Task: estimate the r²SCAN result for CaHfNaNbO6 (space group F-43m).
Answer: CBM effective mass 0.52 m0

Task: estimate the LMBJ result for AsBiO5Pb (space group P-1).
Answer: CBM effective mass 0.78 m0

Q: What does HSE give for the lithium tantalum telluride LiTaTe2 (space group P63/mmc)?
A: The CBM effective mass is 0.39 m0.

Task: estimate the r²SCAN result for LiNbO3-type MgTiO3 (space group R3c) (remark: doubtful).
Answer: CBM effective mass 1.93 m0